Q: What does r2SCAN-D4//ωB97X-D3(BJ) give for gaseous Si(NH2) (name: amidosilicon) (remark: not checked against measurements)?
A: The vertical ionization energy is 7.09 eV and the adiabatic ionization energy is 7.03 eV.

Task: estimate the B2GP-PLYP-D3(BJ)//ωB97X-D3(BJ) result for gaseous N2F4 (name: tetrafluorohydrazine).
Answer: vertical ionization energy 12.79 eV and adiabatic ionization energy 11.50 eV

Task: estimate the PBE0-D3(BJ)//ωB97X-D3(BJ) result for gaseous SiHClBrI (name: bromochloroiodosilane).
Answer: vertical ionization energy 9.83 eV and adiabatic ionization energy 9.60 eV

Q: What does B2GP-PLYP-D3(BJ)//ωB97X-D3(BJ) give for gaseous SF6 (name: sulfur hexafluoride) (remark: not checked against measurements)?
A: The vertical ionization energy is 15.30 eV, the adiabatic ionization energy (the cation is in loosely held pieces) is 13.86 eV and the anion vertical detachment energy is 3.63 eV.